Formula	Symmetry	System	Method	Remark	Result
L12 FePt3	Pm-3m	+1.6% biaxial strain in the (001) plane	HSE	not the ground state; without LO-TO splitting	ω_max(Γ) 188 1/cm
tetragonal GdVO4 (gadolinium orthovanadate)	P4/nbm	-	optB86b-vdW+U+SOC	-	calculated bandgap energy 2.4 eV
hexagonal Ge1 Ni3	P63/mmc	uniaxially strained by +1.2% along [1-100]	PET-OMat-S (machine-learned potential)	without LO-TO splitting	ω_max(Γ) 292 1/cm
trigonal Mg3 Se5 Te1 Zn3	P3m1	-	PET-OMAD-S (machine-learned potential)	without LO-TO splitting	ω_max(Γ) 317 1/cm